Simulation summary

diamond cubic Si in Fd-3m, Se on Si's site next to a vacancy of Si, charge -1, spin 1/2, about Cs symmetry, nucleus: Si with 4 Si at 2.36 Å, 4.05 Å from the atom with the most spin, mean of 2 alike / HSE06 (remark: sensitive to the k-mesh; rough, as it's sensitive to the k-mesh; the isotropic part lacks core polarization) / isotropic ²⁹Si hyperfine coupling a: -15.9 MHz / axial ²⁹Si hyperfine coupling b (A∥ = a + 2b): -2.11 MHz